{"compound": "gas-phase dissociation GaMe(NEt2) → Ga(NEt2) + CH3", "method": "B2GP-PLYP-D3(BJ)//ωB97X-D3(BJ)", "remark": "not checked against measurements", "bond dissociation energy at 0 K [eV]": 1.05}
{"compound": "gas-phase dissociation GeMeI2 → GeI2 + CH3", "method": "CCSD(T)//ωB97X-D3(BJ)", "remark": "not checked against measurements", "bond dissociation energy at 0 K [eV]": 1.42}
{"compound": "the gas-phase dissociation PbBr → Pb + Br", "method": "B2GP-PLYP-D3(BJ)//ωB97X-D3(BJ)", "remark": "not checked against measurements; an atom's spin-orbit lowering may be too small", "bond dissociation energy at 0 K [eV]": 2.88}
{"compound": "reaction OsOF4(g) → OsF4(g) + O(g)", "method": "ωB97M-V//ωB97X-D3(BJ)", "remark": "not checked against measurements; a ground state's spin is unsure", "bond dissociation energy at 0 K [eV]": 4.57}
{"compound": "the gas-phase dissociation MnMe(CO) → MnMe + CO", "method": "CCSD(T)//ωB97X-D3(BJ)", "remark": "not checked against measurements; spin-contaminated; a structure keeps a stray imaginary mode; a ground state's spin is unsure", "bond dissociation energy at 0 K [eV]": 0.54}
{"compound": "the gas-phase dissociation Mo(PMe3)2 → Mo(PMe3) + PMe3", "method": "B2GP-PLYP-D3(BJ)//ωB97X-D3(BJ)", "remark": "not checked against measurements; a ground state's spin is unsure", "bond dissociation energy at 0 K [eV]": 1.23}
{"compound": "the gas-phase dissociation SiH(OH)2 → SiH(OH) + OH", "method": "PBE0-D3(BJ)//ωB97X-D3(BJ)", "remark": "not checked against measurements", "bond dissociation energy at 0 K [eV]": 4.00}
{"compound": "reaction CoH2F(g) → CoHF(g) + H(g)", "method": "PBE0-D3(BJ)//ωB97X-D3(BJ)", "remark": "not checked against measurements; a ground state's spin is unsure; a species has a lower, rearranged form", "bond dissociation energy at 0 K [eV]": 0.42}
{"compound": "gas-phase dissociation ScMe → Sc + CH3", "method": "ωB97M-V//ωB97X-D3(BJ)", "remark": "not checked against measurements; spin-contaminated", "bond dissociation energy at 0 K [eV]": 2.26}
{"compound": "gas-phase dissociation Zr(NMe2)(OH)2 → Zr(NMe2)(OH) + OH", "method": "r2SCAN-D4//ωB97X-D3(BJ)", "remark": "not checked against measurements; a ground state's spin is unsure", "bond dissociation energy at 0 K [eV]": 5.66}
{"compound": "the gas-phase dissociation ZrCl(NMe2)2 → Zr(NMe2)2 + Cl", "method": "r2SCAN-D4//ωB97X-D3(BJ)", "remark": "not checked against measurements; a ground state's spin is unsure", "bond dissociation energy at 0 K [eV]": 5.49}
{"compound": "reaction IrOCl(g) → IrCl(g) + O(g)", "method": "ωB97M-V//ωB97X-D3(BJ)", "remark": "not checked against measurements; unsure, as CCSD(T) disagrees", "bond dissociation energy at 0 K [eV]": 4.93}